Sc2BiSbTe6 in P1, arsenic dopant on a tellurium site (As_{Te}) (site 4 of 6), 1/18 substitution | r²SCAN+D3(BJ) | M_tot per cell: 1 μ_B | largest on-site spin moment: 0.407 μ_B
Sc2Se3 in C2/m, iodine dopant on a selenium site (I_{Se}) (site 1 of 2), 1/18 substitution | WC (remark: doubtful: it includes the strain energy of another functional's geometry) | energy of substitution: 0.40 eV